Simulation summary

With r2SCAN, we obtain for Sc17NbMo3O36 (P1) a shear modulus of elasticity of 69 GPa and a Young modulus of 184 GPa.

With r2SCAN+rVV10, we obtain for La2PI2 (P-3m1) a shear modulus of elasticity of 15 GPa and a Young modulus of 38 GPa.

Calculations on Cs2SeS (P31m) with r2SCAN yield a shear modulus of elasticity of 5.3 GPa and a Young modulus of 14.2 GPa.

Calculations on Sc2GeN (P6_3/mmc) with PBEsol yield a shear modulus of elasticity of 90 GPa and a Young modulus of 219 GPa.

With r2SCAN, we obtain for the calcium platinum oxide CaPt3O6 (Cmmm) a shear modulus of elasticity of 73 GPa and a Young modulus of 195 GPa.

With r2SCAN, we obtain for A-site-ordered perovskite LaCu3Cr4O12 a shear modulus of elasticity of 126 GPa and a Young modulus of 319 GPa.

With r2SCAN+rVV10, we obtain for the zirconium tin oxide ZrSnO3 (R-3) a shear modulus of elasticity of 24 GPa and a Young modulus of 60 GPa.

Calculations on Cu2BeSiTe4 (I-42m) with r2SCAN+rVV10 yield a shear modulus of elasticity of 32 GPa and a Young modulus of 81 GPa.

With PBEsol, we obtain for hexagonal ZrO a shear modulus of elasticity of 125 GPa and a Young modulus of 313 GPa.

Calculations on the gallium bismuth arsenide Ga8BiAs7 (F-43m) with r2SCAN+rVV10 yield a shear modulus of elasticity of 43 GPa and a Young modulus of 108 GPa.

With r2SCAN, we obtain for Hf3Co8Cu (Cmcm) a shear modulus of elasticity of 66 GPa and a Young modulus of 176 GPa.

With r2SCAN, we obtain for the zirconium rhenium antimonide Zr10ReSb5 (I422) a shear modulus of elasticity of 58 GPa and a Young modulus of 150 GPa.